* Ni2AgCuIn8 (space group P422): r2SCAN+rVV10 cell volume per atom 19.3 Å³/atom
* K2TaBr6 (space group Fm-3m): DFT (PBEsol) cell volume per atom 30.5 Å³/atom
* C10H10Cl2CdN6O2 (space group P-1): PET-OMat-S+D3(BJ) (machine-learned potential) cell volume per atom 10.7 Å³/atom
* FeCo2Ni (space group I-4m2): DFT-LDA cell volume per atom 10.2 Å³/atom
* CsRb2IrO4 (space group I-4m2): SevenNet-0 (machine-learned potential) cell volume per atom 22.3 Å³/atom
* vacancy-ordered double perovskite Rb2SeBr6, under 2 GPa pressure: DFT (PBEsol) cell volume per atom 28.8 Å³/atom
* TaCoNiPt (space group F-43m): PET-OMat-S (machine-learned potential) cell volume per atom 13.5 Å³/atom
* Sc3Zr2Co2 (space group C2/m), under 4 GPa pressure: DFT (PBEsol) cell volume per atom 18.0 Å³/atom